We ran r2SCAN+rVV10 on single Hf atom on free-standing monolayer 1H-MoTe2 with a single Mo vacancy (remark: not checked against measurements; the atom falls into the opening, which then holds it; leaving the opening costs more) and found that its Eb for penetration through the sheet, from the landing site is 0.00 eV.

When one V atom on suspended single-layer 1H-WSe2 with a vacancy cluster of one W plus its six nearest-neighbour Se atoms is calculated with RPBE on r2SCAN+rVV10 geometries (remark: not checked against measurements; the empty opening is metastable; leaving the opening costs more), the Eb for penetration through the sheet, from the landing site is 0.63 eV.

We ran r2SCAN+rVV10 on one Ca atom on a free-standing GaS monolayer missing one S atom from its upper face (remark: not checked against measurements) and found that its crossing barrier from the upper face to the lower face, with the landed adatom as initial state is 1.96 eV and its penetration barrier from below, relative to the landing site is 1.79 eV.

When single Re atom on freestanding 1H-WSe2 monolayer with one Se vacancy in the top Se layer is calculated with HSE06+rVV10 on r2SCAN+rVV10 geometries (remark: not checked against measurements; from below, a trap on the path costs more to leave; assumes that the spin changes freely; leaving the opening costs more), the crossing barrier from the upper face to the lower face, with the landed adatom as initial state is 2.50 eV and the penetration barrier from below, relative to the landing site is 0.37 eV.

When one Cd atom on a free-standing GaSe monolayer missing one Se atom from its upper face is calculated with r2SCAN+rVV10 (remark: not checked against measurements), the crossing barrier from the upper face to the lower face, with the landed adatom as initial state is 1.58 eV and the penetration barrier from below, relative to the landing site is 1.42 eV.

We ran RPBE on r2SCAN+rVV10 geometries on one Re atom on a free-standing InSe monolayer missing one Se atom from its upper face (remark: not checked against measurements; a trap on the path costs more to leave; from below, a trap on the path costs more to leave; assumes that the spin changes freely; leaving the opening costs more) and found that its crossing barrier from the upper face to the lower face, with the landed adatom as initial state is 0.72 eV and its penetration barrier from below, relative to the landing site is 0.94 eV.

We ran HSE06+rVV10 on r2SCAN+rVV10 geometries on a single In atom on free-standing 1L 1H-MoS2 with one S vacancy in the upper face at ε = +6% (biaxial tension) (remark: not checked against measurements; assumes that the spin changes freely) and found that its crossing barrier from the upper face to the lower face, with the landed adatom as initial state is 2.55 eV and its penetration barrier from below, relative to the landing site is 2.31 eV.

When single Nb atom on free-standing ML 1H-WSe2 with a pair of nearest-neighbour vacant Se columns is calculated with rev-vdW-DF2 on r2SCAN+rVV10 geometries (remark: not checked against measurements; leaving the opening costs more), the Eb for penetration through the sheet, from the landing site is 1.27 eV.

When Ga adatom on free-standing 1H-phase MoS2 monolayer with three missing S columns about a single ring is calculated with HSE06+rVV10 on r2SCAN+rVV10 geometries (remark: not checked against measurements; leaving the opening costs more), the Eb for penetration through the sheet, from the landing site is 0.71 eV and the through-plane migration barrier across the sheet from the deepest site is 0.91 eV.